At the r2SCAN+U level, Ag2CuP4O12 (C2/c) shows a formation energy of -1.93 eV/atom.

At the r2SCAN level, MgAgAu2 (#119) shows a resistivity times mean free path along worst axis of 10.7 ×10⁻¹⁶ Ω m².

At the r2SCAN level, Ce5YN6 (#12) shows a magnetisation of 0.20 T and a spin polarisation at Fermi level of 70 %.

According to r2SCAN, ordered Sr0.5Ca0.5CuO2 (#139) has a magnetic moment of 0.00 μB/atom.

According to r2SCAN, TlPbVO5 (#15) has an electron effective mass of 0.94 m_e.

According to r2SCAN, Pd3Au2Sn (Cmmm) has a volume of 16.7 Å³/atom.

At the r2SCAN level, ScHfZrAl (#47) shows a quadrupole coupling size (Hf) of 475 MHz, a highest NQR line (Hf) of 101 MHz, a field gradient Vzz (Zr) of -3.57 ×10²¹ V/m², a field gradient's asymmetry (Zr) of 0.65, a quadrupole coupling size (Zr) of 15.2 MHz and a highest NQR line (Zr) of 4.26 MHz.

According to r2SCAN+U, AgCuVO4 (I-4) has a formation energy of -1.42 eV/atom.